Calculated properties

| crystal | space group | method | result |
|---|---|---|---|
| Ag2PdBr6 | No. 148 | HSE06 | calculated minimum direct band gap 1.30 eV |
| cesium lead bromide | No. 194 | HSE06 | calculated minimum direct band gap 3.77 eV |
| LiBeCl3 | No. 9 | r2SCAN0 | calculated minimum direct band gap 8.68 eV; crystallographic density D_x 1.93 g/cm³; E_hull (compound itself excluded from the hull) 34 meV/atom |
| ZnNi2O3 | No. 164 | r2SCAN+U | calculated minimum direct band gap 2.68 eV |